rubidium lead bromide (space group Pnma) was studied in DFT-HSE06, where its calculated least direct gap equals 3.76 eV, its calculated band gap with spin-orbit coupling equals 3.11 eV and its calculated least direct gap with spin-orbit coupling equals 3.24 eV.
Pd₄Mg₈La (space group I4/mmm) was studied in DFT-r2SCAN, where its electrons per atom (filled shells, La 5d) equals 2.9, its band centre from the Fermi level (filled shells, La 5d) equals -1.62 eV, its electrons per atom (filled shells, La 4f) equals 0.1, its band centre from the Fermi level (filled shells, La 4f) equals -1.77 eV, its electrons per atom (filled shells, Pd 4d) equals 9.6 and its band centre from the Fermi level (filled shells, Pd 4d) equals -3.09 eV.
Within r2SCAN+rVV10 shifted to the HSE06 gap, C₉H₁₄CdKN₃O₁₀ (space group P-1) is found to have a refractive index at 589 nm (at 37° from b) of 1.58, a refractive index at 589 nm (at 43° from c) of 1.66 and a refractive index at 589 nm (at 49° from c) of 1.70.
Within DFT-HSE06, PaNi₂YO₆ (space group P2₁/c) is found to have a calculated least direct gap of 4.22 eV and a calculated band gap with spin-orbit coupling of 4.14 eV.